Computed values

Calculations on an O vacancy with added H near the interface of orthorhombic Hf0.5Zr0.5O2(100) on amorphous SiO2 (1.8 Å into the orthorhombic Hf0.5Zr0.5O2 from interface 2) with HSE (remark: one site in one model; the passivant doesn't stay bonded at the defect; its depth differs with its charge; this method missed its lab check) yield an a_iso (91Zr, atom with the most spin, q = +2) of -91.9 MHz.
Calculations on interstitial H near the interface of orthorhombic Hf0.5Zr0.5O2(100) on amorphous Al2O3 (0.2 Å into the orthorhombic Hf0.5Zr0.5O2 from interface 2, bonded to 1 O at charge +1, bonded to 1 Al at charge -1) with HSE (remark: one site in one model; the H stays a proton, with its electrons on the stack's own atoms; this method missed its lab check) yield an a_iso (91Zr, atom with the most spin, q = 0) of -237.7 MHz.
With HSE, we obtain for interstitial H near the interfaces of ZrO2 on an interfacial SiO2 layer on Si(001) (1.4 Å into the amorphous ZrO2 from interface 3, the second interface of SiO2 with ZrO2, bonded to 1 O at charge +1, bonded to 2 Zr at charge -1) (remark: one site in one model; the H stays a proton, with its electrons on the stack's own atoms; this method missed its lab check) an a_iso (91Zr, atom with the most spin, q = 0) of 4.3 MHz.